HfZrBi2Br2, sheet by DFT-PBE => work function 4.26 eV
NaTa2S4, sheet by PBE+SOC => work function 5.68 eV
HfSnS$_2$Se$_2$, nanosheet by PBE+SOC (remark: doubtful) => work function 5.81 eV
gallium antimonide, nanosheet by DFT-PBE (remark: doubtful) => work function 5.01 eV
tantalum(IV) sulfide, nanosheet, -0.75% in-plane biaxial strain by DFT-PBEsol => work function 5.92 eV
tungsten telluride, nanosheet, +1.5% in-plane biaxial strain by revPBE (remark: doubtful) => work function 4.46 eV
Nb$_2$Te$_3$Se, nanosheet, lattice parameters set to Hf$_2$Te$_3$Se values by HSEsol (remark: doubtful: this k-mesh is coarse for a metal) => work function 5.17 eV
vanadium disulfide, nanosheet, uniaxial strain of +1.5% in the sheet plane, transverse to the shortest primitive vector by DFT-PBEsol => work function 5.48 eV
HfSnSe$_4$, nanosheet, +1% in-plane biaxial strain by DFT-PBE => work function 5.88 eV
PdNb2S6, sheet, +3.6% biaxial strain in its plane by DFT-PBE => work function 5.71 eV
CuGaAsCl, nanosheet, lattice parameters set to CuScAsCl values by DFT-r2SCAN (remark: doubtful) => work function 4.05 eV
silicon, nanosheet by DFT-HSE06 => work function 4.67 eV
TaMoS$_4$, nanosheet, lattice parameters set to TaMoSe$_4$ values by rev-vdW-DF2 => work function 6.26 eV
TiSnS$_2$Se$_2$, nanosheet, lattice parameters set to HfSnS$_2$Se$_2$ values by DFT-PBEsol (remark: doubtful) => work function 6.13 eV
SnMoSe4, sheet, +2.4% uniaxial strain in its plane, at right angles to a shortest lattice vector, other dimensions held by DFT (LDA) => work function 5.44 eV
ZrVSb2Cl2, sheet by revPBE (remark: doubtful) => work function 4.36 eV
MoReTe$_4$, nanosheet, uniaxial strain of +2.4% parallel to the shortest primitive vector by DFT-r2SCAN => work function 4.44 eV
iron(II) telluride, nanosheet by DFT-PBEsol => work function 4.38 eV
carbon, nanosheet, -1.2% in-plane biaxial strain by DFT-PBE (remark: doubtful) => work function 4.13 eV
VSn2S6, sheet, +1% biaxial strain in its plane by DFT-PBEsol => work function 6.03 eV
WTaTe$_4$, nanosheet, +1.5% in-plane biaxial strain by DFT (LDA) => work function 5.03 eV
TiVHfS$_6$, nanosheet by DFT-PBE => work function 5.74 eV
TiSnS$_3$Se, nanosheet by DFT-PBE (remark: doubtful) => work function 6.06 eV
NbMoS$_4$, nanosheet, +3% in-plane uniaxial strain perpendicular to the shortest lattice vector, other dimensions fixed by DFT-PBEsol => work function 6.08 eV